| crystal | case | method | remark | final-state relaxation term in BE(Zn 2p3/2) − BE(substrate Zn 2p3/2) [eV] |
|---|---|---|---|---|
| hydroxylated wz-ZnO(0001) (5.6 μ-OH nm⁻²) | surface Zn atom (bonded to 4 O, and to Cl of the adsorbate; 1.0 Å below the adsorbate-free surface's top heavy atom) beside the adsorbed product of the step O-H* + MoO2Cl2 → O-MoO2Cl* + HCl, 0.92 nm⁻² coverage | r2SCAN ΔSCF on r2SCAN+rVV10 geometries | its lab check passed, but had no case like this; the slab has an unscreened polarization field; the product may have lower forms | 0.26 |